Simulation summary

## amorphous phase of HfSiO4, reaction Hf-O + NH3 → Hf-NH2 + H-O of one molecule with one Hf-O bond, at one 1.97 Å bond picked for a low transition state and for a low product, with the attacked Hf bonded to 6 O, and the leaving O to 2 Hf at an angle of 107° to the bond
PBE0-D3(BJ) on r²SCAN+rVV10 geometries results
remark: the same calculation in r2SCAN+rVV10 missed its lab check on reaction energies; a learned potential made the glass; other bonds change too; the search is unsure in glasses with a metal; the attacked bond doesn't fully break
energy of reaction from the separated gas molecule and glass, negative when energetically favored: -1.10 eV

## the reaction WCl5* → WCl4* + Cl* on W(110)
optB88-vdW//rev-vdW-DF2 results
remark: this method puts whole depositions too far uphill
reaction energy with each species adsorbed separately: -0.84 eV

## reaction Rh(Me-amd)(CO)* → Rh(CO)* + Me-amd* on Al/Rh-terminated RhAl(110), Me-amd: N,N'-dimethylacetamidinate
rev-vdW-DF2 results
remark: this method puts whole depositions too far uphill
reaction energy with each species adsorbed separately: 0.37 eV

## H-covered Si(001)-2×1, reaction H* + H* → H2(g) (recombinative desorption) at the two atoms of one dimer (Si-H and Si-H), 2.36 nm² cell
rev-vdW-DF2//r²SCAN+rVV10 results
remark: not checked against measurements
reaction energy with products at infinite separation: 1.97 eV
E_rxn, adsorbed final state, no desorption: 1.91 eV
product desorption energy: 0.06 eV